DFT results

An In atom (bonded to 5 O at 2.02 to 2.21 Å) in amorphous ternary oxide containing indium and zinc in a mole ratio of 2 to 1 (defect-free, quenched sample 6) was studied in HSE06 on r2SCAN geometries (remark: such values missed their lab check, which had only other elements; a learned potential made the glass), where its C_Q (e²qQ/h) of ¹¹⁵In equals 177 MHz. Within LAK on r2SCAN geometries, an In atom (bonded to 6 O; 3.31 Å from the defect) at interstitial H (charge -1; as a hydroxyl; nearest metals In at 2.5 Å, In at 2.6 Å, In at 2.8 Å, In at 2.9 Å and In at 3.3 Å) in amorphous In2O3 (remark: such values missed their lab check, which had only other elements; a learned potential made the glass; it may ionize in a larger cell; metals trap two of the electrons, and in HSE06 such forms are almost never as stable as charge +1; the sign means little, as η is near 1) is found to have a C_Q (e²qQ/h) of ¹¹⁵In of 204 MHz. Within DFT (r2SCAN), an In atom (bonded to 6 O at 2.10 to 2.27 Å) in amorphous In-Ga oxide (In:Ga = 2:1) (defect-free, quenched sample 5) (remark: such values missed their lab check, which had only other elements; a learned potential made the glass) is found to have a C_Q (e²qQ/h) of ¹¹⁵In of 228 MHz and an EFG tensor asymmetry of 0.08. Within DFT (r2SCAN), an In atom (bonded to 5 O at 2.06 to 2.17 Å) in amorphous In-Zn oxide (In:Zn = 5:1) (defect-free, quenched sample 3) (remark: such values missed their lab check, which had only other elements; a learned potential made the glass) is found to have a C_Q (e²qQ/h) of ¹¹⁵In of 235 MHz and an EFG tensor asymmetry of 0.73. Within LAK on r2SCAN geometries, an In atom (bonded to 5 O; 3.44 Å from the defect) at interstitial H (charge +1; as a hydroxyl; nearest metals In at 2.5 Å, In at 2.7 Å, In at 2.9 Å, In at 3.2 Å and In at 3.3 Å) in amorphous ternary oxide containing indium and gallium in a mole ratio of 3 to 1 (remark: such values missed their lab check, which had only other elements; a learned potential made the glass) is found to have a C_Q (e²qQ/h) of ¹¹⁵In of 196 MHz. An In atom (bonded to 5 O; to 6 O without the defect; 3.81 Å from the defect) at an O vacancy holding two H (charge 0; as two H on metals; the missing O was bonded to 3 In and 1 Ga; nearest metals In at 1.9 Å, In at 2.1 Å, Ga at 2.4 Å, In at 2.5 Å and In at 3.9 Å) in amorphous ternary oxide containing indium and gallium in a mole ratio of 1 to 1 was studied in DFT (r2SCAN) (remark: such values missed their lab check, which had only other elements; a learned potential made the glass), where its C_Q (e²qQ/h) of ¹¹⁵In equals 373 MHz and its EFG tensor asymmetry equals 0.60. Within LAK on r2SCAN geometries, an In atom (bonded to 6 O; 3.84 Å from the defect) at an O vacancy (charge 0; the missing O was bonded to 1 In and 2 Zn; nearest metals Zn at 1.7 Å, Zn at 1.8 Å, In at 1.8 Å, In at 3.2 Å and Ga at 3.5 Å) in amorphous indium gallium zinc oxide with an atomic ratio of In:Ga:Zn = 3:1:2 (remark: such values missed their lab check, which had only other elements; a learned potential made the glass) is found to have a C_Q (e²qQ/h) of ¹¹⁵In of -215 MHz. Within DFT (r2SCAN), an In atom (bonded to 6 O; 3.70 Å from the defect) at an O vacancy holding one H (charge -1; as H on metal; the missing O was bonded to 3 In and 1 Zn; nearest metals Zn at 1.8 Å, In at 1.9 Å, Zn at 2.0 Å, In at 2.8 Å and In at 3.7 Å) in amorphous In-Zn oxide (In:Zn = 1:3) (remark: such values missed their lab check, which had only other elements; a learned potential made the glass; it may ionize in a larger cell; metals trap two of the electrons, and in HSE06 such forms are almost never as stable as charge +1; includes a lasting rearrangement of the glass) is found to have a C_Q (e²qQ/h) of ¹¹⁵In of 141 MHz and an EFG tensor asymmetry of 0.77. Within HSE06 on r2SCAN geometries, an In atom (bonded to 6 O; 3.03 Å from the defect) at interstitial H (charge -1; as H on metal; nearest metals Ga at 1.7 Å, In at 2.2 Å, Ga at 2.8 Å, Zn at 2.9 Å and In at 3.0 Å) in amorphous indium gallium zinc oxide with an atomic ratio of In:Ga:Zn = 2:3:1 (remark: such values missed their lab check, which had only other elements; a learned potential made the glass; usually not the lowest form at this charge; includes a lasting rearrangement of the glass) is found to have a C_Q (e²qQ/h) of ¹¹⁵In of 323 MHz. An In atom (bonded to 6 O; 3.89 Å from the defect) at an O vacancy holding two H (charge 0; as two H on metals; the missing O was bonded to 3 In and 1 Zn; nearest metals In at 2.0 Å, Zn at 2.1 Å, In at 2.2 Å, In at 2.3 Å and Zn at 3.6 Å) in amorphous indium gallium zinc oxide with an atomic ratio of In:Ga:Zn = 2:1:2 was studied in LAK on r2SCAN geometries (remark: such values missed their lab check, which had only other elements; a learned potential made the glass), where its C_Q (e²qQ/h) of ¹¹⁵In equals -310 MHz. Within HSE06 on r2SCAN geometries, an In atom (bonded to 5 O; 3.78 Å from the defect) at an O vacancy (charge 0; the missing O was bonded to 4 In; nearest metals In at 1.5 Å, In at 1.9 Å, In at 2.4 Å, In at 2.6 Å and In at 3.7 Å) in amorphous In-Ga-Zn oxide (In:Ga:Zn = 10:1:1) (remark: such values missed their lab check, which had only other elements; a learned potential made the glass; includes a lasting rearrangement of the glass) is found to have a C_Q (e²qQ/h) of ¹¹⁵In of 162 MHz. An In atom (bonded to 6 O; 3.78 Å from the defect) at an O vacancy with one H 2.3 Å away (charge -1; as H on metal; the missing O was bonded to 2 In and 2 Ga; the metals nearest to the vacant site are In at 1.8 Å, Ga at 2.2 Å, In at 2.4 Å, Ga at 2.4 Å and In at 2.8 Å) in amorphous indium gallium zinc oxide with an atomic ratio of In:Ga:Zn = 3:2:1 was studied in LAK on r2SCAN geometries (remark: such values missed their lab check, which had only other elements; a learned potential made the glass; metals trap two of the electrons, and in HSE06 such forms are almost never as stable as charge +1), where its C_Q (e²qQ/h) of ¹¹⁵In equals 263 MHz.